DFT results

NbMoAs$_{3}$ in C2/m, biaxial ε$_{∥}$ = -2.4%, (100) plane by DFT (r2SCAN) → distance from molybdenum to the furthest atom in its first coordination sphere 2.618 Å, strain along the (100) plane normal 1.021 %
Ni$_{2}$Zr$_{2}$GeSb in I$\bar{4}$2d by DFT (r2SCAN) → length of lattice vector a 5.998 Å, unit-cell edge length c 11.95 Å, mass density 7.638 g cm⁻³, average nearest-neighbour interatomic distance 2.556 Å
Mn2Co4SiGe in P4/mmm by MVS → magnetization M 1.3 μB/atom
RhCo3N in Pm-3m by PET-OMat-S (machine-learned potential) → lowest zone-center optical phonon frequency (negative if imaginary) 110.6 cm⁻¹
Ga5Al3N8 in R3m by PET-OMAD-S (machine-learned potential) → formation energy -0.9 eV atom⁻¹
Bi$_{2}$La in Cmmm by hybrid DFT (HSE06) (remark: doubtful: it includes the strain energy of another functional's geometry) → formation energy -0.8 eV atom⁻¹
In$_{3}$Zr in I4/mmm by DFT (r2SCAN) → C$_{13}$ 44.35 GPa, C$_{33}$ 147.2 GPa, C$_{44}$ 52.81 GPa, Poisson's ratio (Voigt–Reuss–Hill average) 0.239, polycrystalline P-wave velocity 4.412 km s⁻¹, polycrystalline transverse sound velocity 2.584 km s⁻¹
B$_{6}$NP$_{4}$As in P3m1 by DFT-LDA → theoretical smallest valence-to-conduction band gap at the same k-point 0.367 eV
InCu$_{6}$La$_{2}$ in P$\bar{3}$m1 by PET-MAD-S 1.6 (machine-learned potential) → lowest zone-center optical phonon frequency (negative if imaginary) 79.31 cm⁻¹
RhCoCl$_{6}$ in R$\bar{3}$, at a pressure of 6 GPa by rMS-RPBEl → mean density of states in a window of roughly ±0.2 eV centred on E$_{F}$ 0.819 states/eV per atom, spin polarization near E$_{F}$ 32.02 %, largest on-site spin moment 2.305 μ_B
Ti$_{6}$Ge$_{2}$Si in P$\bar{6}$2m by r2SCAN-L → formation energy -0.6 eV atom⁻¹
HgMnF$_{2}$ in C2/m, (001) biaxial strain, ε$_{∥}$ = +3%, ε$_{⊥}$ = 0 by hybrid DFT (HSE06) → theoretical E$_{g}$ 1.1 eV